Within HSE06 hybrid DFT, the (100) surface of Cs2NiBr5 (space group I4mm) (15.0 Å film) is found to have an EA of 5.77 eV.
A neutral Sr vacancy (site 3 of 4) in Sr6IrRh (space group Amm2, no. 38) (24-atom cell, μi = μi(pure element)) was studied in PET-OMat-S (machine-learned potential), where its formation energy E_f equals 1.30 eV.
The (101) surface of HfZr2Ga2 (space group P4/mbm) (11.5 Å film) was studied in MS-PBEl, where its density of electronic states g(E) within roughly 0.2 eV on either side of the Fermi level equals 0.996 states/eV per atom.
Within WC, the (110) surface of YSc4Hf (space group Amm2) (8.3 Å film) is found to have a density of electronic states g(E) within roughly 0.2 eV on either side of the Fermi level of 1.898 states/eV per atom.
Within GGA-PBEsol, Pd3In (space group P6_3/mmc, no. 194) (remark: without LO-TO splitting) is found to have a maximum zone-center phonon frequency (no LO-TO splitting) of 213 cm-1.
Within r2SCAN meta-GGA, an Ir5Pt(110) slab (space group P4/mmm, no. 123) (7.7 Å thick layer) is found to have a surface energy γ of 2.99 J/m^2.
Within HSE06 hybrid DFT, Fr3CsH4O4 (space group P1) is found to have an atomic volume of 20.6 Å³/atom.
a CrCo2(010) slab (space group Cmcm, no. 63) (12.8 Å thick layer) was studied in AM05 (remark: doubtful: it includes the strain energy of another functional's geometry), where its surface energy γ equals 3.76 J/m^2.